DFT results

According to r2SCAN+rVV10, hexagonal KBa2Cu3As3 (space group P-62m, hexagonal) has a formation energy per atom of -0.73 eV per atom.
At the r2SCAN+U level, triclinic BaCoFe3O7 (space group P1, triclinic) shows a crystallographic density Dx of 4.99 g cm⁻³.